r²SCAN+rVV10//rev-vdW-DF2 gives the reaction AlCl2* → AlCl* + Cl* on Ru(0001) (remark: this method puts whole depositions too far uphill) a surface reaction energy ΔE, each adsorbate in its own cell of -0.49 eV.
ωB97X-D3(BJ) gives gaseous GaCl3(AsH3)⁺ (doublet, in loosely held pieces, cation of: (arsine)trichlorogallium) (remark: DFT may falsely share the charge between the ion's pieces) a d_min(Ga–Cl) of 2.066 Å and an interatomic distance d(Ga-As) of 3.715 Å.
PBEsol + Boltzmann transport with electron-phonon scattering gives half-Heusler LiInSn in F-43m (remark: the same calculation in r2SCAN missed its lab check on Hall coefficients for a constant mean free path) a low-field ordinary Hall constant at 295 K (positive if hole-like) of -61.3 ×10⁻¹⁰ m³/C and a Hall mobility limited by electron-phonon scattering at T = 295 K of 290 cm²/Vs.
ωB97X-D3(BJ) predicts that gaseous SnF4(OMe2)⁻ (doublet, in loosely held pieces, anion of: (dimethyl ether)tetrafluorotin) has a net Hirshfeld charge on the Sn atom of 0.50 e, a minimum Hirshfeld charge on a single F atom of -0.38 e, a highest net charge on an individual fluorine atom from Hirshfeld population analysis of -0.34 e, a Sn Hirshfeld spin population of 0.61, a min. Hirshfeld spin on one F atom of 0.04 and a max. Hirshfeld spin on any one F atom of 0.15.
DFT-HSE06 predicts that the Σ11 (113)[1-10] symmetric tilt grain boundary in diamond-cubic Ge (remark: from thin grains and few k-points, so it can be tenths of an eV off) has a calculated band gap Eg of 0.76 eV, a highest occupied state energy referenced to the bulk valence-band maximum of -0.14 eV and a lowest unoccupied state energy referenced to the bulk conduction-band minimum of -0.09 eV.
DFT-PBEsol gives a perovskite cell of 8 SrTiO3 units with 4 of its strontium atoms replaced by calcium (one special quasirandom structure, (001) film biaxially strained by 0%, Pm phase, pseudocubic a ≤ b) (remark: not checked against measurements; the perovskite cell's tilts and polarity may come from its cation order; for one orientation of the dopants) a mean metal–anion–metal bridging angle between octahedra of 160.4 °.
HSE06-D3(BJ)//r²SCAN+rVV10 with a CCSD(T) cluster correction predicts that the etch step (*O)3ZrF + HF(g) + H2O(g) → (*O)2ZrF2···*OH + H2O(g) (HF adding across the Zr-O back bond, with H2O as the proton's relay; Zr in place of the reacting Si atom) on α-cristobalite SiO2(101) slab terminated by 4.9 single Si–OH groups per nm² of surface (periodic slab with a lateral area of 1.63 nm²) (remark: not checked against measurements; a better way to the gas may need less) has a desorption energy of the gas-phase product of 0.77 eV.
HSE06-D3(BJ)//r²SCAN+rVV10 with a ωB97M-V cluster correction predicts that the etch step (*Si)Si(OH)3 + H2O(g) + H2O(g) → *SiH + H2O(g) + Si(OH)4(g) (H2O breaking the last Si-Si back bond, with a second H2O as the proton's relay; once the site has reacted with 2 H2O) on (100)-oriented Si0.5Ge0.5 with a 2×1 surface whose dimer atoms each carry one H (cleaving the 2.36 Å bond of the Si initially bound to O (1.63, 1.64, 1.65 Å) and a second Si (2.36 Å), 1.22 nm² slab cell) (remark: r2SCAN+rVV10 missed its lab check on barriers; may include the relief of strain in an etched pit; one random arrangement of the alloy) has a reverse activation energy relative to the adsorbed products of 2.06 eV.